Simulation summary

Calculations on yttrium diffusion via vacancies in cubic Ir (#225) (replacing iridium, with an iridium-site vacancy as its partner) with PBEsol on r2SCAN geometries (remark: not checked against measurements) yield an Em (3D) of 2.62 eV, an energy of the highest solute–vacancy exchange transition state above the lowest-energy solute–vacancy pair of 0.87 eV and a binding energy of the solute–vacancy pair (positive values mean binding) of 0.38 eV.
With optB86b-vdW on r2SCAN geometries, we obtain for Co migration by the vacancy mechanism in TaN (P-62m) (on Ta's site, paired with a vacancy of Ta) (remark: not checked against measurements; a lower path may be missing; activation energies built on it missed their lab check) an activation energy for migration in the [001] direction of 3.39 eV and an energy of the highest solute–vacancy exchange transition state above the lowest-energy solute–vacancy pair of 0.98 eV.
Calculations on N migration by the vacancy mechanism in C (Fd-3m) (path: the lowest for long-range travel, on C's site, paired with a vacancy of C, charge -1) with DFT-HSE06 (remark: a change of spin could lower the barrier) yield a migration barrier of 6.77 eV.
Calculations on Sc migration by the vacancy mechanism in IrAl (Pm-3m) (on Ir's site, paired with a vacancy of Ir) with RPBE on r2SCAN geometries (remark: not checked against measurements; an upper bound; activation energies built on it missed their lab check) yield an Em (3D) of 4.48 eV and an energy of the highest solute–vacancy exchange transition state above the lowest-energy solute–vacancy pair of 1.69 eV.
Calculations on diffusion of magnesium-site lithium via magnesium vacancies in MgO (path: the lowest for long-range travel, charge -3) with DFT-r2SCAN (remark: the pair may not be bound; not checked against measurements) yield a migration barrier of 1.45 eV.
With DFT-PBEsol, we obtain for diffusion of the interstitial B in bulk θ-CuAl2 (remark: the same calculation in r2SCAN missed its lab check) a migration energy of 0.27 eV.
Calculations on Be migration by the vacancy mechanism in Ag (Fm-3m) (on Ag's site, paired with a vacancy of Ag) with optB86b-vdW on r2SCAN geometries (remark: not checked against measurements) yield an Em (3D) of 0.30 eV, an energy of the highest solute–vacancy exchange transition state above the lowest-energy solute–vacancy pair of 0.29 eV and a binding energy of the solute–vacancy pair (positive values mean binding) of 0.01 eV.
With PBEsol on r2SCAN geometries, we obtain for Ta migration by the vacancy mechanism in MoC (P-6m2) (on Mo's site, paired with a vacancy of Mo) (remark: not checked against measurements; activation energies built on it missed their lab check) an activation energy for migration within the (001) plane of 3.20 eV, an upper bound on the 3D migration barrier of 3.33 eV and an energy of the highest solute–vacancy exchange transition state above the lowest-energy solute–vacancy pair of 2.69 eV.